EAM (force field) gives orthorhombic PdW4 (No. 69) a frequency of the lowest Γ-point optical mode (negative values denote imaginary frequencies) of 60.99 cm^-1.
r²SCAN gives cubic InFeCe3 (No. 221) a frequency of the lowest Γ-point optical mode (negative values denote imaginary frequencies) of 54.88 cm^-1.
HSE gives tetragonal Al5Ag2Ti (No. 139) a frequency of the lowest Γ-point optical mode (negative values denote imaginary frequencies) of 88.10 cm^-1.
HSE gives tetragonal PtLuC2 (No. 129) a frequency of the lowest Γ-point optical mode (negative values denote imaginary frequencies) of -132.6 cm^-1.
PET-OMAD-S+D3(BJ) (machine-learned potential) predicts that monoclinic SnSr2Ba2GeS8 (No. 6) has a frequency of the lowest Γ-point optical mode (negative values denote imaginary frequencies) of -45.00 cm^-1.
BEEF-vdW predicts that cubic IrGe2 (No. 225) has a frequency of the lowest Γ-point optical mode (negative values denote imaginary frequencies) of 155.5 cm^-1.
GGA-PBEsol gives Hf3ZrO2Te2 (P3m1) a frequency of the lowest Γ-point optical mode (negative values denote imaginary frequencies) of 58.98 cm^-1.
SevenNet-0 (machine-learned potential) predicts that tetragonal Ni9Mn2Sb (No. 123) has a frequency of the lowest Γ-point optical mode (negative values denote imaginary frequencies) of 74.35 cm^-1.
EAM (force field) predicts that PdAuCu3 (C2/c) has a frequency of the lowest Γ-point optical mode (negative values denote imaginary frequencies) of 48.71 cm^-1.
r²SCAN gives tetragonal SnTi7 (No. 139) (remark: doubtful) a frequency of the lowest Γ-point optical mode (negative values denote imaginary frequencies) of 77.21 cm^-1.
PET-OMat-S (machine-learned potential) gives La4AsSe3 (R-3m) a frequency of the lowest Γ-point optical mode (negative values denote imaginary frequencies) of 59.99 cm^-1.
SevenNet-0+D3(BJ) (machine-learned potential) gives triclinic C10H15N3S8 (No. 1) a frequency of the lowest Γ-point optical mode (negative values denote imaginary frequencies) of 48.31 cm^-1.
GGA-PBEsol gives monoclinic Mg3SrSiN4 (No. 8) a frequency of the lowest Γ-point optical mode (negative values denote imaginary frequencies) of 114.8 cm^-1, a mean electronic dielectric constant ε_∞ of 5.389 and a n_∞ (orientational average) of 2.321.
MACE-MPA-0 (machine-learned potential) gives monoclinic ZnCdCs4Ge2 (No. 12) a frequency of the lowest Γ-point optical mode (negative values denote imaginary frequencies) of 26.55 cm^-1.
PET-OMat-S (machine-learned potential) predicts that orthorhombic SnNa2I4 (No. 65) has a frequency of the lowest Γ-point optical mode (negative values denote imaginary frequencies) of 34.00 cm^-1.
r²SCAN predicts that hexagonal InPdSr (No. 189) has a frequency of the lowest Γ-point optical mode (negative values denote imaginary frequencies) of 58.23 cm^-1.